GGA-PBE run on rhombohedral Si5C3Ge2 in R3m, #160 finished: volume = 13.9 Å³ per atom